DFT results

According to scalar-relativistic LDA, an isolated pair of neutral La and Pb atoms (lowest electronic state found, head-on collision, by centre-of-mass energy) (remark: not checked against measurements; lacks spin-orbit coupling, which matters here) has a minimum interatomic separation R_min in a collision at 1 eV of 2.167 Å, a minimum interatomic separation R_min in a collision at 3 eV of 2.075 Å, a minimum interatomic separation R_min in a collision at 10 eV of 1.886 Å, a minimum interatomic separation R_min in a collision at 30 eV of 1.639 Å and a minimum interatomic separation R_min in a collision at 100 eV of 1.323 Å.